Simulation summary

Compound; Space group; Case; Theory; Remark; Result; experimental value
Al4BN4Sb; R3m; at 1 GPa; DFT-r2SCAN; -; DOS near EF (about ±0.2 eV) 0.104 states/eV per atom; -
Nb4Mn3Fe; Pmmm; -1.6% biaxial strain in the (010) plane; PBEsol+DMFT; -; "largest persistent d-electron local moment in the paramagnet 0.754 μB; largest equal-time local magnetic moment of any d shell 1.833 μB; QP mass enhancement 1.616"; -
Pt6VNb; P4/mmm; -; r2SCAN+SOC; -; magnetization M 0.27 μB/atom; -
chalcopyrite-type CuPN2; -; biaxial ε∥ = -0.8%, (100) plane; TASK; -; theoretical lowest direct band-gap energy E_dir 2.618 eV; -
AlCu4Ti5; P4/mmm; using the Ti5Ru4Al cell parameters; DFT-r2SCAN; -; compression modulus 135 GPa; -
TaBiBa2O6; R-3; under 4 GPa pressure; DFT-HSE06; -; volume per atom 15.3 Å³/atom; -
LiH3NCl; P21; -; MACE-MPA-0+D3(BJ) (machine-learned potential); -; enthalpy of formation -1.03 eV atom⁻¹; LiH3NCl (phase not stated): formation enthalpy = -121.1 kcal/mol (single crystal)
stannite-type HgCu2SiTe4; -; uniaxial strain ε = +1% along [100]; DFT-HSE06; -; volume per atom 28.3 Å³/atom; -
ZnIr2Zr2; P4/mbm; -; MACE-MPA-0 (machine-learned potential); -; volume per atom 18.3 Å³/atom; -
Mo2O2ICl7; P1; at 0.5 GPa; DFT-HSE06; -; electron band mass 1.43 mₑ; -
ordered Ga0.8Al0.2P; R3m; -; DFT (LDA); -; harmonic mean of the directional hole effective masses 0.213 mₑ; -
SrAg2AuGa4; I4/mmm; +3.6% uniaxial strain along [001]; DFT-PBEsol; -; "DOS near EF (about ±0.4 eV) 0.375 states/eV per atom; stress along the uniaxial loading direction (positive for tension) 1.413 GPa"; -
SrMgO4; C2/m; under 12 GPa pressure; DFT-HSE06; -; electron band mass 0.74 mₑ; -
Sn4C3O; Cmmm; -; DFT-r2SCAN; -; theoretical E_gap 0.00 eV; -
ordered Ca5N2Se0.5S1.5; P1; -; DFT-HSE06; -; enthalpy of formation -1.37 eV atom⁻¹; -
HfCoF6; R-3; -; OFR2; doubtful: the cell isn't fully relaxed; volume per atom 13.8 Å³/atom; -